First-principles data

With r2SCAN, we obtain for Co7Ni2 [P-31m] a magnetic moment of 1.58 μB per atom.
With r2SCAN+U, we obtain for TlFeMo2O8 [Pnma] a magnetic moment of 0.00 μB per atom.
Calculations on Rb3Tl3Bi2 [Cmcm] with r2SCAN yield a magnetic moment of 0.00 μB per atom.
With r2SCANh, we obtain for Ag2HgGeTeSe3 [P1] a magnetic moment of 0.00 μB per atom.
Calculations on CaZnOSe [P63mc] with r2SCAN yield a magnetic moment of 0.00 μB per atom.
With r2SCAN, we obtain for CuZn3InS5 [C2221] a magnetic moment of 0.00 μB per atom.
Calculations on LiNi2H3P4O14 [Cc] with r2SCAN+U (remark: the magnetic order is undecided) yield a magnetic moment of 0.17 μB per atom.
With r2SCAN, we obtain for BaMnPF [P4/nmm] a magnetic moment of 0.00 μB per atom.
Calculations on Ca2ZrO4 [P4122] with r2SCAN yield a magnetic moment of 0.00 μB per atom.
Calculations on RhPt3 [I4/mmm] with r2SCAN yield a magnetic moment of 0.52 μB per atom.
With r2SCAN+rVV10, we obtain for Co4Ni3 [R-3m] a magnetic moment of 1.33 μB per atom.
Calculations on HgCdO2 [C2/m] with r2SCAN yield a magnetic moment of 0.00 μB per atom.
Calculations on Ho3O2Se [P-3m1] with r2SCAN (remark: 4f moments left out) yield a magnetic moment of 0.00 μB per atom.
Calculations on Sc4SbS2 [C2/m] with r2SCAN yield a magnetic moment of 0.00 μB per atom.
With r2SCAN+rVV10, we obtain for Zn3BeSe4 [P-43m] a magnetic moment of 0.00 μB per atom.
With r2SCAN, we obtain for K4Nb3O10 [I4/mmm] (remark: the magnetic order is undecided) a magnetic moment of 0.06 μB per atom.
With HSE06+D3, we obtain for Zn(N3)2 [P21/c] a magnetic moment of 0.00 μB per atom.
With r2SCAN+rVV10, we obtain for PdTe5 [P2/m] a magnetic moment of 0.00 μB per atom.
Calculations on Ta6Mo5Co [Immm] with r2SCAN yield a magnetic moment of 0.00 μB per atom.
With r2SCAN, we obtain for Ba4ZrO6 [R-3c] a magnetic moment of 0.00 μB per atom.
Calculations on marcasite FeTe2 [Pnnm] with r2SCAN yield a magnetic moment of 0.00 μB per atom.
Calculations on Zr4CoGa [P4/mcc] with r2SCAN yield a magnetic moment of 0.00 μB per atom.
Calculations on AgHgSBr [Pmma] with r2SCAN+rVV10 yield a magnetic moment of 0.00 μB per atom.
With PBEsol, we obtain for Ni3Rh5 [Cmmm] a magnetic moment of 0.36 μB per atom.